Simulation summary

Ti₂As₂O₇ [C2/c], spin-unpolarized by r2SCAN+U+rVV10 → atomic volume 12.2 Å³/atom
Ca₂VO₄ [Pbca] by r2SCAN+U → atomic volume 12.1 Å³/atom